DFT results

When aluminum replacing gallium (Al<sub>Ga</sub>) (site 2 of 2) in In<sub>5</sub>Ga<sub>2</sub>P<sub>7</sub> in R3m, No. 160 (1 in every 6 substituted) is calculated with HSE06 hybrid DFT, the theoretical width of the largest electronic gap close to E<sub>F</sub> is 1.467 eV and the theoretical E<sub>gap</sub> (HOMO-LUMO) is 1.467 eV.